Al (space group Fm-3m, #225) was studied in GGA-PBE, where its electronic DOS g(EF) equals 0.417 states/eV per atom and its average Fermi velocity equals 14.37 10⁵ m/s.
Within revPBE, AgNi2Sn (space group Fm-3m, #225) (+2.4% biaxial strain parallel to (111)) is found to have an electronic DOS g(EF) of 0.617 states/eV per atom and an average Fermi velocity of 5.833 10⁵ m/s.
AgAl (space group Pmmn, #59) (+2.4% biaxial strain in (010), no Poisson relaxation) was studied in GGA-PBEsol, where its electronic DOS g(EF) equals 0.259 states/eV per atom.
Within GGA-PBE, Au4GeP4Pb (space group Amm2, #38) is found to have an electronic DOS g(EF) of 0.327 states/eV per atom.